Calculated properties

Calculations on Ca on Ga's site next to a vacancy of N in wurtzite GaN (space group P63mc) (charge +1, spin 1/2, about Cs symmetry) with DD-PBE0 on HSE06 geometries yield a spin population summed over all Ca atoms of 0.13 electrons, a spin population summed over all Ga atoms of 0.54 electrons and a spin population summed over all N atoms of 0.33 electrons.
Calculations on the reaction TiCpCl3* → TiCl3* + (Cp)* on Al-terminated Al3Ti(110) precovered with 7.1 CH3 per nm² (lateral cell area: 1.4 nm²) with optB88-vdW//rev-vdW-DF2 (remark: the same calculation in rev-vdW-DF2 missed its lab check on clean surfaces' barriers; the layer has a lower arrangement that the search missed; the program warned about an electronic state; the layer rearranges into a lower form than its reference; the search may have missed a lower arrangement of the layer; the layer is metastable; only an estimate, as no saddle converged; it binds differently on the clean surface; the clean surface's value is doubtful) yield a ΔΔE_TS (covered − clean, each vs. gas phase) of 3.53 eV.